Simulation summary

According to r2SCAN, monoclinic Hf$_4$ON (space group P2$_1$/c, monoclinic) has a C$_{abs}$/V of a small sphere in water (400–700 nm) of 17 μm²/μm³ and a C$_{abs}$/V of a small sphere in water (700–1350 nm) of 6.5 μm²/μm³. At the r2SCAN level, orthorhombic InAu$_2$ (space group Cmc2$_1$, orthorhombic) shows a C$_{abs}$/V of a small sphere in water (400–700 nm) of 12 μm²/μm³ and a C$_{abs}$/V of a small sphere in water (700–1350 nm) of 2.5 μm²/μm³. According to r2SCAN, Sr2Ag15Zn2 (space group R-3m) has a C$_{abs}$/V of a small sphere in water (400–700 nm) of 36 μm²/μm³ and a C$_{abs}$/V of a small sphere in water (700–1350 nm) of 1.8 μm²/μm³. At the r2SCAN level, La2Pt4Zn3Ga (space group P-4m2) shows a C$_{abs}$/V of a small sphere in water (400–700 nm) of 21 μm²/μm³ and a C$_{abs}$/V of a small sphere in water (700–1350 nm) of 5.2 μm²/μm³. At the r2SCAN level, trigonal Al$_3$Co$_4$Ti$_2$ (space group P-3m1, trigonal) shows a C$_{abs}$/V of a small sphere in water (400–700 nm) of 8.2 μm²/μm³ and a C$_{abs}$/V of a small sphere in water (700–1350 nm) of 4.4 μm²/μm³. According to r2SCAN, SrLa2Au6 (space group P6/mmm) has a C$_{abs}$/V of a small sphere in water (400–700 nm) of 30 μm²/μm³ and a C$_{abs}$/V of a small sphere in water (700–1350 nm) of 7.2 μm²/μm³. According to r2SCAN, orthorhombic Zn$_2$Au$_9$Sc$_3$ (space group Immm, orthorhombic) has a C$_{abs}$/V of a small sphere in water (400–700 nm) of 21 μm²/μm³ and a C$_{abs}$/V of a small sphere in water (700–1350 nm) of 4.6 μm²/μm³. According to r2SCAN, monoclinic Zr$_6$CN$_5$ (space group C2/m, monoclinic) has a C$_{abs}$/V of a small sphere in water (400–700 nm) of 54 μm²/μm³ and a C$_{abs}$/V of a small sphere in water (700–1350 nm) of 1.1 μm²/μm³. According to r2SCAN, tetragonal Au$_4$Sr$_5$Ge (space group P4/mmm, tetragonal) has a C$_{abs}$/V of a small sphere in water (400–700 nm) of 37 μm²/μm³ and a C$_{abs}$/V of a small sphere in water (700–1350 nm) of 6.7 μm²/μm³. At the r2SCAN level, orthorhombic Al$_3$Ga$_8$La$_3$ (space group Immm, orthorhombic) shows a C$_{abs}$/V of a small sphere in water (400–700 nm) of 11 μm²/μm³ and a C$_{abs}$/V of a small sphere in water (700–1350 nm) of 3.3 μm²/μm³. According to r2SCAN, tetragonal Ir$_5$MgY$_2$B$_2$ (space group P4/mbm, tetragonal) has a C$_{abs}$/V of a small sphere in water (400–700 nm) of 14 μm²/μm³ and a C$_{abs}$/V of a small sphere in water (700–1350 nm) of 5.0 μm²/μm³. According to r2SCAN, orthorhombic ZnMg$_5$Y$_6$ (space group Cmmm, orthorhombic) has a C$_{abs}$/V of a small sphere in water (400–700 nm) of 19 μm²/μm³ and a C$_{abs}$/V of a small sphere in water (700–1350 nm) of 6.7 μm²/μm³. At the r2SCAN level, Ca5Sn (space group Cmmm) shows a C$_{abs}$/V of a small sphere in water (400–700 nm) of 31 μm²/μm³ and a C$_{abs}$/V of a small sphere in water (700–1350 nm) of 6.9 μm²/μm³. At the r2SCAN level, tetragonal SnNbZr (space group I4/mmm, tetragonal) shows a C$_{abs}$/V of a small sphere in water (400–700 nm) of 15 μm²/μm³ and a C$_{abs}$/V of a small sphere in water (700–1350 nm) of 4.9 μm²/μm³. According to r2SCAN, SrIr3Si2 (space group P6/mmm) has a C$_{abs}$/V of a small sphere in water (400–700 nm) of 23 μm²/μm³ and a C$_{abs}$/V of a small sphere in water (700–1350 nm) of 4.3 μm²/μm³. According to r2SCAN, CoNi2CuN (space group P4/mmm) has a C$_{abs}$/V of a small sphere in water (400–700 nm) of 20 μm²/μm³ and a C$_{abs}$/V of a small sphere in water (700–1350 nm) of 6.9 μm²/μm³. According to r2SCAN, YRh2Sn (space group I4/mmm) has a C$_{abs}$/V of a small sphere in water (400–700 nm) of 15 μm²/μm³ and a C$_{abs}$/V of a small sphere in water (700–1350 nm) of 4.6 μm²/μm³. At the r2SCAN level, orthorhombic Al$_2$CdAu$_5$ (space group Immm, orthorhombic) shows a C$_{abs}$/V of a small sphere in water (400–700 nm) of 18 μm²/μm³ and a C$_{abs}$/V of a small sphere in water (700–1350 nm) of 2.8 μm²/μm³. At the r2SCAN level, orthorhombic Pd$_4$YAs$_2$ (space group Cmmm, orthorhombic) shows a C$_{abs}$/V of a small sphere in water (400–700 nm) of 19 μm²/μm³ and a C$_{abs}$/V of a small sphere in water (700–1350 nm) of 6.2 μm²/μm³. At the r2SCAN level, orthorhombic AlZn$_2$PtY (space group Imm2, orthorhombic) shows a C$_{abs}$/V of a small sphere in water (400–700 nm) of 21 μm²/μm³ and a C$_{abs}$/V of a small sphere in water (700–1350 nm) of 3.8 μm²/μm³. According to r2SCAN, cubic GaZnNi$_2$ (space group Fm-3m, cubic) has a C$_{abs}$/V of a small sphere in water (400–700 nm) of 27 μm²/μm³ and a C$_{abs}$/V of a small sphere in water (700–1350 nm) of 7.1 μm²/μm³. At the r2SCAN level, tetragonal SnIn$_{12}$Ca$_3$ (space group P4/mmm, tetragonal) shows a C$_{abs}$/V of a small sphere in water (400–700 nm) of 8.0 μm²/μm³ and a C$_{abs}$/V of a small sphere in water (700–1350 nm) of 1.4 μm²/μm³. At the r2SCAN level, orthorhombic SnMoSb (space group Fddd, orthorhombic) shows a C$_{abs}$/V of a small sphere in water (400–700 nm) of 8.3 μm²/μm³ and a C$_{abs}$/V of a small sphere in water (700–1350 nm) of 5.9 μm²/μm³. At the r2SCAN level, hexagonal In$_5$AgY$_3$ (space group P-62m, hexagonal) shows a C$_{abs}$/V of a small sphere in water (400–700 nm) of 13 μm²/μm³ and a C$_{abs}$/V of a small sphere in water (700–1350 nm) of 4.8 μm²/μm³.